First-principles data

- WMoN2 (#187): LDA+SOC density of electronic states g(E) within roughly 0.4 eV on either side of the Fermi level 0.460 states/eV per atom